First-principles data

DFT-r2SCAN run on Fe12CN2 (C2/c) finished: density = 7.35 g/cm^3, energy relative to competing phases = 89 meV atom⁻¹, cohesive energy = 4.85 eV per atom, Fermi-level density of states = 0.53 per eV per atom
r2SCAN+U run on Tl4WO5 (I4) finished: density = 9.85 g/cm^3, energy relative to competing phases = -2 meV atom⁻¹
DFT-r2SCAN run on Zr36OsAu17C18 (P-6m2) finished: density = 9.59 g/cm^3, cohesive energy = 6.40 eV per atom, Fermi-level density of states = 0.84 per eV per atom
r2SCAN+rVV10 run on PtIn2Te2Se2 (P3m1) finished: density = 6.91 g/cm^3, energy relative to competing phases = 21 meV atom⁻¹, cohesive energy = 3.64 eV per atom
DFT-r2SCAN run on anatase-type ZrO2 (I41/amd) finished: density = 4.75 g/cm^3, energy relative to competing phases = 48 meV atom⁻¹, cohesive energy = 7.48 eV per atom [lab value: ZrO2 (phase not stated): density = 6 g/cm³ (commercial gauge block ceramic), cohesive energy = 7.6 eV per atom]
DFT-r2SCAN run on Rb4NaTiWO3F9 (Pm) finished: density = 4.29 g/cm^3, energy relative to competing phases = 57 meV atom⁻¹, cohesive energy = 4.81 eV per atom
DFT-r2SCAN run on CsLiPt8Cd2In13 (P4/nmm) finished: density = 10.22 g/cm^3, energy relative to competing phases = 22 meV atom⁻¹, cohesive energy = 3.78 eV per atom, Fermi-level density of states = 0.33 per eV per atom
DFT-r2SCAN run on Sm2TiO5 (Pnma) finished: density = 6.24 g/cm^3, energy relative to competing phases = -25 meV atom⁻¹
r2SCAN+rVV10 run on CaSnTeO6 (P-31c) finished: density = 5.32 g/cm^3, energy relative to competing phases = -16 meV atom⁻¹, cohesive energy = 4.82 eV per atom
DFT-r2SCAN run on TlIn3P4 (P-43m) finished: density = 5.33 g/cm^3, energy relative to competing phases = 52 meV atom⁻¹, cohesive energy = 3.10 eV per atom
DFT-r2SCAN run on CsCa3BiTi3Ta2O16 (P-1) finished: density = 5.93 g/cm^3, energy relative to competing phases = 14 meV atom⁻¹, cohesive energy = 6.35 eV per atom
optB86b-vdW run on realgar (arsenic monosulfide) finished: density = 3.62 g/cm^3, energy relative to competing phases = -11 meV atom⁻¹ [lab value: density = 3.56 g/cm³ (realgar, specific gravity)]